Cu [No. 225], I adatom on the (100) surface, I adsorbed at the step and coordinated to 2 Cu in the edge row and 2 Cu in the terrace, on unreconstructed stepped (9 1̄ 1) with 11.4 Å terraces and steps parallel to [011], one I every 7.6 Å along the step; r2SCAN+rVV10 on rescaled PBEsol geometries (remark: not checked against measurements); E − E(most stable terrace site): -0.02 eV
Ru [No. 194], Br adatom on the (0001) surface, unreconstructed vicinal (011̄9) surface, close-packed A-type step (square microfacet), alternating A and B steps, average terrace width 10.5 Å, one Br per 8.1 Å of step length, Br at a step site bound to 2 step-edge Ru; DFT (PBEsol) (remark: not checked against measurements); E − E(most stable terrace site): -0.16 eV
W [No. 229], C adatom on the (110) surface, C adsorbed at the step and coordinated to 1 W in the edge row and 2 W in the terrace, on unreconstructed stepped (5 4 1̄) with 11.6 Å terraces and steps parallel to [11̄1], one C every 8.2 Å along the step; DFT (PBEsol) (remark: not checked against measurements); E − E(most stable terrace site): 0.27 eV